Calculated properties

Within MACE-MPA-0 (machine-learned potential), a 2D sheet of TiSnS$_{4}$ (-1.5% uniaxial strain along the shortest lattice vector) is found to have an elastic strain energy of 1.902 meV/atom and a σ$_{2D}$ (uniaxial, tensile positive) of -1.091 N/m.
SnHfS4 (space group P-3m1) was studied in r2SCAN+rVV10, where its average volume per atom equals 22.6 Å³ per atom.
Within DFT (PBEsol), MgSn$_{3}$O$_{4}$ (space group No. 38) (remark: doubtful: the cells may differ in a second way, such as a distortion that only some of them made, so their differences needn't come from the stated change) is found to have an average volume per atom of 15.9 Å³ per atom.
Within MACE-MPA-0 (machine-learned potential), In$_{2}$AlGaSe$_{6}$ (space group No. 146) is found to have a single-crystal elastic constant C11 of 72.87 GPa, a single-crystal elastic constant C12 of 67.69 GPa, a single-crystal elastic constant C13 of 26.51 GPa, a single-crystal elastic constant C33 of 63.68 GPa and a single-crystal elastic constant C44 of -6.69 GPa.
PbV$_{2}$SnO$_{6}$ (space group No. 225) was studied in r2SCAN+rVV10, where its total magnetic moment per atom equals 0.20 Bohr magnetons per atom.
Ga2AlN3 (space group Imm2) (+1% uniaxial strain along [010]) was studied in r2SCAN meta-GGA, where its low-frequency dielectric constant equals 9.3.
Within GLLB-SC, H$_{2}$O (dihydrogen monoxide) (space group No. 102) (uniaxial strain ε = +2.4% along [001]) is found to have an electron effective mass m* of 0.50 m0.
Within PET-OMat-S (machine-learned potential), cubic perovskite SrNbO3 (space group Pm-3m) (+0.75% biaxial strain in the (110) plane) is found to have an elastic strain energy of 1.183 meV/atom and a mean in-plane stress (negative in compression) of 1.875 GPa.
TaTiN$_{2}$ (space group No. 174) was studied in DFT (PBEsol), where its E$_{f}$ equals -1.50 eV per atom.
Within GFN1-xTB (tight binding), Ga5AlP6 (space group P3m1) (+0.5% uniaxial strain along [1-100]) is found to have an average volume per atom of 22.4 Å³ per atom.
Within LAK, Nb$_{2}$CSn MAX phase is found to have a density of states N(E) averaged over approximately E$_{F}$ ± 0.2 eV of 0.408 states/eV per atom.
La$_{2}$TiRuO$_{6}$ (space group No. 123) was studied in DFT-LDA, where its density of states N(E) averaged over approximately E$_{F}$ ± 0.2 eV equals 0.267 states/eV per atom.